formula & symmetry & method & remark & formation energy per atom [eV per atom] & measured \\
\hline
BaZn2Ge2 & Fmmm & SCAN & doubtful: it includes the strain energy of another functional's geometry & -0.43 & - \\
Mg$_5$S$_2$Se$_2$Te & R3m & DFT (PBEsol) & - & -1.19 & - \\
AuCuGa2Se4 & I-4 & r2SCAN+D3(BJ) & - & -0.45 & - \\
CaN$_6$ & Fddd & DFT (PBEsol) & - & -0.24 & formation enthalpy = 3.5 kcal/mol (298 K) \\
TiZrMoIr & F-43m & DFT-LDA & - & -0.56 & - \\
CdPSbSn & I2$_1$2$_1$2$_1$ & vdW-DF-C09 & doubtful: it includes the strain energy of another functional's geometry & 0.05 & - \\
VTiMo2Te8 & Pmm2 & DFT-LDA & doubtful: it includes the strain energy of another functional's geometry & -0.32 & - \\
CuPt$_4$ & I4/m & optB86b-vdW & - & -0.07 & - \\
Al$_3$Pd$_2$Sn & Pn$\bar{3}$m & SCAN+rVV10 & doubtful: it includes the strain energy of another functional's geometry & -0.66 & - \\
ordered TaGe$_{0.25}$Sn$_{0.75}$ & Cm & HSE06 hybrid DFT & - & 0.18 & - \\
AgHfPt & I4mm & DFT-LDA & - & -0.72 & - \\
Cu$_3$InSb$_2$ & I4/mmm & r2SCAN meta-GGA & - & 0.16 & - \\